Simulation summary

[r²SCAN] Fe5CoGa2 (P4/mmm): theoretical VBM–CBM gap = 0.00 eV
[HSE06+D3] chalcopyrite In0.5Ga0.5Sb: atomic volume = 30.3 Å3/atom
[the study of doping limits (r2SCAN+rVV10, against HSE06's band edges)] monoclinic ordered In0.25Ga0.75Te (Pm): p-type Fermi-level pinning energy above the valence-band maximum = -0.62 eV, n-type doping limit (E_CBM − EF) = 0.09 eV
[HSE06 with spin-orbit coupling where it matters, at 300 K] AlSi3C3N (Pmn21), carriers: holes: hole density-of-states effective mass (HSE06) = 1.01 m0
[r2SCAN+U] Mo7Si15BAsO48 (P1): compression modulus = 106 GPa
[HSE06] Mn2Cr(BO3)3 (C2/c): atomic volume = 8.9 Å3/atom
[r²SCAN] orthorhombic AlPtNb (Imma), (1 0 1) facet: E_surf = 2.30 J/m²
[r2SCANh] triclinic Sn6RhGa16SbO40 (P1): theoretical VBM–CBM gap = 2.01 eV
[r²SCAN] cubic Na4Ge2Se (Fd-3m): atomic volume = 27.0 Å3/atom
[r²SCAN] trigonal Sn2V2Ti7C8 (P-3m1): atomic volume = 11.6 Å3/atom
[HSE06] cubic germanium (Ge) (I-43m): theoretical direct band gap = 1.70 eV
[DD-r2SCANH with spin-orbit coupling] trigonal BeZn3Te4 (P3m1): theoretical VBM–CBM gap = 2.53 eV
[r²SCAN] rhombohedral ErLa3O6 (R-3), (0001) facet: E_surf = 1.05 J/m²
[an optimally tuned hybrid (PBE-based, with a spin-orbit correction)] KCdZn2(BO3)2F (P-31c): excess of the minimum direct energy gap over Eg as predicted by the optimally tuned hybrid = 0.37 eV
[r²SCAN] trigonal ZnCo4Zr7As8 (P3m1): density ρ = 6.90 g/cm³, formation energy ΔEcp relative to the most competing phases = 73 meV atom⁻¹, cohesive energy of the solid = 5.05 eV/atom, electronic density of states at the Fermi level N(EF) = 0.30 per eV per atom
[r2SCAN+U] CuBe3CoO5 (P63mc): net spin moment = 0.00 μB/atom
[r²SCAN] hexagonal ordered Ba0.5Sr0.5As (P-62m), (11-21) facet (remark: may be polar): E_surf = 0.71 J/m²
[r²SCAN] orthorhombic Al4Lu (Imma): net spin moment = 0.00 μB/atom
[r²SCAN] cubic Pa3LiO8 (Pm-3m): theoretical VBM–CBM gap = 2.82 eV
[r2SCAN+U] tetragonal Be3Cu2O5 (I-4m2), (1 0 2) facet (remark: may be polar): E_surf = 1.57 J/m²
[r²SCAN] monoclinic ordered In0.875Ga0.125S (Pm): electronic contribution to the dielectric constant from r2SCAN = 8.30
[band alignment (HSE06, as a correction to r2SCAN)] trigonal GaZn10CuS12 (P31m), (10-10) facet, against: water: band-edge margin for hydrogen production at pH 7 with the HSE06 hybrid functional = 0.30 eV, OER driving force of photogenerated holes at pH 7 from HSE06 = 0.28 eV, HSE06 minimum band-edge margin for overall water splitting at neutral pH = 0.28 eV
[r²SCAN] La4Ni3Ir (R-3m): net spin moment = 0.00 μB/atom
[r²SCAN] CdGa32Al3N36 (P3m1) (remark: the magnetic order is undecided): maximum atomic magnetic moment μ_max = 0.16 Bohr magnetons, magnitude of the spin polarisation of the Fermi-level density of states = 74 %, lowest energy among non-FM spin configurations, referenced to FM = 0.0 meV per magnetic atom